cubic thorium monoselenide [No. 221]
functional: r²SCAN
imaginary part of the interband dielectric function at 3 eV: 6.5
imaginary part of the interband dielectric function at 5 eV: 18

cubic CuInNiTi [No. 216]
functional: r²SCAN
imaginary part of the interband dielectric function at 0.5 eV: 18
imaginary part of the interband dielectric function at 0.75 eV: 37
imaginary part of the interband dielectric function at 1 eV: 44
imaginary part of the interband dielectric function at 1.25 eV: 30
imaginary part of the interband dielectric function at 1.5 eV: 18
imaginary part of the interband dielectric function at 2 eV: 13

Zr6NbPd5 [Immm]
functional: r²SCAN
imaginary part of the interband dielectric function at 0.5 eV: 107
imaginary part of the interband dielectric function at 0.75 eV: 60
imaginary part of the interband dielectric function at 1 eV: 44
imaginary part of the interband dielectric function at 1.25 eV: 37
imaginary part of the interband dielectric function at 1.5 eV: 28
imaginary part of the interband dielectric function at 2 eV: 15

Mg6NiCu5 [Immm]
functional: r²SCAN
imaginary part of the interband dielectric function at 0.5 eV: 42
imaginary part of the interband dielectric function at 0.75 eV: 32
imaginary part of the interband dielectric function at 1 eV: 17
imaginary part of the interband dielectric function at 1.25 eV: 15
imaginary part of the interband dielectric function at 1.5 eV: 17
imaginary part of the interband dielectric function at 2 eV: 21

Nb4InC2Se [P-6m2]
functional: r²SCAN
imaginary part of the interband dielectric function at 3 eV: 16
imaginary part of the interband dielectric function at 5 eV: 12

tetragonal MoTa₃W₂ [No. 123]
functional: r²SCAN
imaginary part of the interband dielectric function at 3 eV: 18
imaginary part of the interband dielectric function at 5 eV: 21

Sc3Hf2N4 [C2/m]
functional: r²SCAN
imaginary part of the interband dielectric function at 0.5 eV: 46
imaginary part of the interband dielectric function at 0.75 eV: 27
imaginary part of the interband dielectric function at 1 eV: 21
imaginary part of the interband dielectric function at 1.25 eV: 16
imaginary part of the interband dielectric function at 1.5 eV: 15
imaginary part of the interband dielectric function at 2 eV: 15

hexagonal In₂MnSc₆ [No. 189]
functional: r²SCAN
imaginary part of the interband dielectric function at 0.5 eV: 34
imaginary part of the interband dielectric function at 0.75 eV: 32
imaginary part of the interband dielectric function at 1 eV: 29
imaginary part of the interband dielectric function at 1.25 eV: 21
imaginary part of the interband dielectric function at 1.5 eV: 19
imaginary part of the interband dielectric function at 2 eV: 12

Ni6In2C [Fm-3m]
functional: r²SCAN
imaginary part of the interband dielectric function at 0.5 eV: 64
imaginary part of the interband dielectric function at 0.75 eV: 48
imaginary part of the interband dielectric function at 1 eV: 31
imaginary part of the interband dielectric function at 1.25 eV: 21
imaginary part of the interband dielectric function at 1.5 eV: 17
imaginary part of the interband dielectric function at 2 eV: 13

orthorhombic Au₄In₂Pd [No. 65]
functional: r²SCAN
imaginary part of the interband dielectric function at 3 eV: 9.3
imaginary part of the interband dielectric function at 5 eV: 4.9

cubic CuInRh₂ [No. 225]
functional: r²SCAN
imaginary part of the interband dielectric function at 0.5 eV: 32
imaginary part of the interband dielectric function at 0.75 eV: 26
imaginary part of the interband dielectric function at 1 eV: 17
imaginary part of the interband dielectric function at 1.25 eV: 15
imaginary part of the interband dielectric function at 1.5 eV: 17
imaginary part of the interband dielectric function at 2 eV: 19

SrCaZn2 [P4/mmm]
functional: r²SCAN
imaginary part of the interband dielectric function at 0.5 eV: 71
imaginary part of the interband dielectric function at 0.75 eV: 35
imaginary part of the interband dielectric function at 1 eV: 14
imaginary part of the interband dielectric function at 1.25 eV: 8.8
imaginary part of the interband dielectric function at 1.5 eV: 7.0
imaginary part of the interband dielectric function at 2 eV: 12

orthorhombic Ag₃Al₅La₂ [No. 72]
functional: r²SCAN
imaginary part of the interband dielectric function at 3 eV: 12
imaginary part of the interband dielectric function at 5 eV: 7.3

tetragonal Ag₃HfZn₁₂ [No. 123]
functional: r²SCAN
imaginary part of the interband dielectric function at 3 eV: 12
imaginary part of the interband dielectric function at 5 eV: 3.9

tetragonal In₅Mg₈Ni [No. 82]
functional: r²SCAN
imaginary part of the interband dielectric function at 0.5 eV: 211
imaginary part of the interband dielectric function at 0.75 eV: 140
imaginary part of the interband dielectric function at 1 eV: 85
imaginary part of the interband dielectric function at 1.25 eV: 52
imaginary part of the interband dielectric function at 1.5 eV: 35
imaginary part of the interband dielectric function at 2 eV: 21

tetragonal BaGaGe₂Pd [No. 119]
functional: r²SCAN
imaginary part of the interband dielectric function at 0.5 eV: 27
imaginary part of the interband dielectric function at 0.75 eV: 56
imaginary part of the interband dielectric function at 1 eV: 26
imaginary part of the interband dielectric function at 1.25 eV: 27
imaginary part of the interband dielectric function at 1.5 eV: 26
imaginary part of the interband dielectric function at 2 eV: 20

inverse perovskite InLu₃N
functional: r²SCAN
imaginary part of the interband dielectric function at 3 eV: 18
imaginary part of the interband dielectric function at 5 eV: 8.3

tetragonal CeGeOZn [No. 129]
functional: r²SCAN
imaginary part of the interband dielectric function at 0.5 eV: 41
imaginary part of the interband dielectric function at 0.75 eV: 59
imaginary part of the interband dielectric function at 1 eV: 32
imaginary part of the interband dielectric function at 1.25 eV: 25
imaginary part of the interband dielectric function at 1.5 eV: 22
imaginary part of the interband dielectric function at 2 eV: 13

Mg2RhIn [I-4m2]
functional: r²SCAN
imaginary part of the interband dielectric function at 3 eV: 16
imaginary part of the interband dielectric function at 5 eV: 6.6

monoclinic AuInLa₄ [No. 11]
functional: r²SCAN
imaginary part of the interband dielectric function at 3 eV: 8.6
imaginary part of the interband dielectric function at 5 eV: 5.5

orthorhombic Co₃Ga₂Ge [No. 65]
functional: r²SCAN
imaginary part of the interband dielectric function at 3 eV: 8.6
imaginary part of the interband dielectric function at 5 eV: 14

Sc2Zn2Ge3 [C2/m]
functional: r²SCAN
imaginary part of the interband dielectric function at 0.5 eV: 43
imaginary part of the interband dielectric function at 0.75 eV: 21
imaginary part of the interband dielectric function at 1 eV: 23
imaginary part of the interband dielectric function at 1.25 eV: 28
imaginary part of the interband dielectric function at 1.5 eV: 25
imaginary part of the interband dielectric function at 2 eV: 21

monoclinic B₅Y₂ [No. 15]
functional: r²SCAN
imaginary part of the interband dielectric function at 3 eV: 9.4
imaginary part of the interband dielectric function at 5 eV: 7.2

monoclinic Ag₅Cu₂La₅ [No. 12]
functional: r²SCAN
imaginary part of the interband dielectric function at 3 eV: 7.4
imaginary part of the interband dielectric function at 5 eV: 4.9

tetragonal MgP₂Ru₂ [No. 139]
functional: r²SCAN
imaginary part of the interband dielectric function at 3 eV: 12
imaginary part of the interband dielectric function at 5 eV: 11

tetragonal La₃Pd₂Ru [No. 123]
functional: r²SCAN
imaginary part of the interband dielectric function at 0.5 eV: 49
imaginary part of the interband dielectric function at 0.75 eV: 37
imaginary part of the interband dielectric function at 1 eV: 27
imaginary part of the interband dielectric function at 1.25 eV: 25
imaginary part of the interband dielectric function at 1.5 eV: 24
imaginary part of the interband dielectric function at 2 eV: 22

Ag6SnTe4 [Fmm2]
functional: r2SCAN+rVV10
imaginary part of the interband dielectric function at 3 eV: 17
imaginary part of the interband dielectric function at 5 eV: 8.6

rhombohedral rhenium hexachloride [No. 148]
functional: r2SCAN+rVV10
imaginary part of the interband dielectric function at 3 eV: 3.3
imaginary part of the interband dielectric function at 5 eV: 1.2

Pt2Ag5 [C2/m]
functional: r²SCAN
imaginary part of the interband dielectric function at 3 eV: 10
imaginary part of the interband dielectric function at 5 eV: 4.4

monoclinic AsP₂Te₃Y₆ [No. 12]
functional: r2SCAN+rVV10
imaginary part of the interband dielectric function at 0.5 eV: 6.3
imaginary part of the interband dielectric function at 0.75 eV: 4.3
imaginary part of the interband dielectric function at 1 eV: 2.4
imaginary part of the interband dielectric function at 1.25 eV: 1.4
imaginary part of the interband dielectric function at 1.5 eV: 3.3
imaginary part of the interband dielectric function at 2 eV: 5.0

cubic Ag₃CaO₄ [No. 223]
functional: r²SCAN
imaginary part of the interband dielectric function at 3 eV: 7.2
imaginary part of the interband dielectric function at 5 eV: 4.9

Rh2B [Pnma]
functional: r²SCAN
imaginary part of the interband dielectric function at 3 eV: 15
imaginary part of the interband dielectric function at 5 eV: 8.8